Within rev-vdW-DF2, an adlayer of Cp on Al-terminated D023-ZrAl3(110) (slab area 2.45 × 10⁻¹⁴ cm² per cell) (remark: not checked against measurements) is found to have an adlayer formation energy per adsorbate at 3.7/nm², with gaseous CH4 and H2 as reference states of 5.21 eV, an adlayer formation energy per adsorbate at 4.1/nm², with gaseous CH4 and H2 as reference states of 5.30 eV, an adlayer formation energy per adsorbate at 4.5/nm², with gaseous CH4 and H2 as reference states of 5.47 eV and an adlayer formation energy per adsorbate at 4.9/nm², with gaseous CH4 and H2 as reference states of 5.66 eV.

adsorbed layer of Cl atoms on Rh(100) (slab area 1.16 × 10⁻¹⁴ cm² per cell) was studied in RPBE//rev-vdW-DF2 (remark: at best metastable in rev-vdW-DF2; lies above a mixture of thinner and denser layers in rev-vdW-DF2), where its ΔEf per adsorbate at 12.0 nm^-2 vs. Cl2(g), mean equals -0.68 eV.

adsorbed NH2 on the Si/Ti-terminated (0001) surface of Ti5Si3 (slab area 1.44 × 10⁻¹⁴ cm² per cell) was studied in r²SCAN+rVV10//rev-vdW-DF2 (remark: not checked against measurements; run without spin, with rev-vdW-DF2's change with spin added; the program warned about an electronic state), where its adlayer formation energy per adsorbate at 0.7/nm², with gaseous NH3 and H2 as reference states equals -1.66 eV, its adlayer formation energy per adsorbate at 2.8/nm², with gaseous NH3 and H2 as reference states equals -1.41 eV, its adlayer formation energy per adsorbate at 4.2/nm², with gaseous NH3 and H2 as reference states equals -1.14 eV, its adlayer formation energy per adsorbate at 6.9/nm², with gaseous NH3 and H2 as reference states equals -0.84 eV, its adlayer formation energy per adsorbate at 8.3/nm², with gaseous NH3 and H2 as reference states equals -0.72 eV and its adlayer formation energy per adsorbate at 9.7/nm², with gaseous NH3 and H2 as reference states equals -0.60 eV.

an adlayer of dmap on Ni/Si-terminated NiSi(010) (axes b < a < c) (1.16 nm² cell, dmap: 1-dimethylamino-2-propoxide) was studied in rev-vdW-DF2 (remark: not checked against measurements; a wider cell binds a lone adsorbate more strongly), where its adlayer formation energy per adsorbate at 0.9 nm⁻², from CH4(g), H2O(g), NH3(g) and H2(g) equals 2.33 eV.

Within RPBE//rev-vdW-DF2, adsorbed CH3O on the Al/Ru-terminated (110) surface of RuAl (slab area 1.01 × 10⁻¹⁴ cm² per cell) (remark: not checked against measurements) is found to have an adsorbate formation energy, averaged over all adsorbates at 1.0/nm², with respect to CH4(g), H2O(g) and H2(g) of 0.98 eV, an adsorbate formation energy, averaged over all adsorbates at 3.0/nm², with respect to CH4(g), H2O(g) and H2(g) of 1.02 eV, an adsorbate formation energy, averaged over all adsorbates at 3.9/nm², with respect to CH4(g), H2O(g) and H2(g) of 1.03 eV, an adsorbate formation energy, averaged over all adsorbates at 5.9/nm², with respect to CH4(g), H2O(g) and H2(g) of 1.08 eV, an adsorbate formation energy, averaged over all adsorbates at 7.9/nm², with respect to CH4(g), H2O(g) and H2(g) of 1.20 eV and an adsorbate formation energy, averaged over all adsorbates at 8.9/nm², with respect to CH4(g), H2O(g) and H2(g) of 1.42 eV.

an adlayer of NiCp on Al-terminated Ni2Al3(10-11) (slab area 1.93 × 10⁻¹⁴ cm² per cell) was studied in optB88-vdW//rev-vdW-DF2 (remark: not checked against measurements), where its average formation energy per adsorbate at a coverage of 0.5 nm⁻², relative to bulk Ni and gas-phase CH4 and H2 equals 3.50 eV, its average formation energy per adsorbate at a coverage of 1.0 nm⁻², relative to bulk Ni and gas-phase CH4 and H2 equals 3.48 eV, its average formation energy per adsorbate at a coverage of 1.6 nm⁻², relative to bulk Ni and gas-phase CH4 and H2 equals 3.48 eV, its average formation energy per adsorbate at a coverage of 2.1 nm⁻², relative to bulk Ni and gas-phase CH4 and H2 equals 3.47 eV, its average formation energy per adsorbate at a coverage of 2.6 nm⁻², relative to bulk Ni and gas-phase CH4 and H2 equals 3.63 eV and its average formation energy per adsorbate at a coverage of 3.1 nm⁻², relative to bulk Ni and gas-phase CH4 and H2 equals 3.81 eV.

Within r²SCAN+rVV10//rev-vdW-DF2, an adlayer of atomic Al on Al/Cu-terminated η2-CuAl(001) (axes b < c < a) (slab area 1.23 × 10⁻¹⁴ cm² per cell) (remark: not checked against measurements) is found to have an average formation energy per adsorbed species at 0.8 per square nanometre, referred to solid aluminum of 0.38 eV, an average formation energy per adsorbed species at 2.4 per square nanometre, referred to solid aluminum of 0.02 eV, an average formation energy per adsorbed species at 4.1 per square nanometre, referred to solid aluminum of -0.01 eV, an average formation energy per adsorbed species at 6.5 per square nanometre, referred to solid aluminum of -0.01 eV, an average formation energy per adsorbed species at 8.1 per square nanometre, referred to solid aluminum of -0.01 eV and an average formation energy per adsorbed species at 10.6 per square nanometre, referred to solid aluminum of 0.02 eV.

a Me-amd adlayer on the Al-terminated (100) surface of NiAl (1.0 nm² cell, Me-amd: N,N'-dimethylacetamidinate) was studied in r²SCAN+rVV10//rev-vdW-DF2 (remark: not checked against measurements), where its adsorbate formation energy, averaged over all adsorbates at 1.0/nm², with respect to CH4(g), NH3(g) and H2(g) equals 2.01 eV, its adsorbate formation energy, averaged over all adsorbates at 2.0/nm², with respect to CH4(g), NH3(g) and H2(g) equals 2.09 eV, its adsorbate formation energy, averaged over all adsorbates at 3.0/nm², with respect to CH4(g), NH3(g) and H2(g) equals 2.30 eV and its adsorbate formation energy, averaged over all adsorbates at 4.0/nm², with respect to CH4(g), NH3(g) and H2(g) equals 2.85 eV.

CH3C/Ir(100) (slab area 1.19 × 10⁻¹⁴ cm² per cell) was studied in rev-vdW-DF2 (remark: the surface itself rearranges; a forced packing, past saturation), where its adlayer formation energy per adsorbate at 13.4/nm², with gaseous CH4 and H2 as reference states equals 2.55 eV.

an adlayer of HfCp on Si-terminated HfSi(210) (axes b < c < a) (slab area 2.14 × 10⁻¹⁴ cm² per cell) was studied in RPBE//rev-vdW-DF2 (remark: not checked against measurements; at best metastable in rev-vdW-DF2; a forced packing, past saturation), where its average formation energy per adsorbate at a coverage of 5.6 nm⁻², relative to bulk Hf and gas-phase CH4 and H2 equals 7.37 eV.